Calculated properties

Q: What does HSEsol give for monoclinic Co1 I1 Te1 (space group C2/m)?
A: The calculated lowest direct bandgap is 1.240 eV.

Q: What does HSE06+D3 give for a two-dimensional crystal of hexagonal nickel oxide NiO2 (space group P63mc) (thickness of 3 layers)?
A: The calculated lowest direct bandgap is 2.988 eV.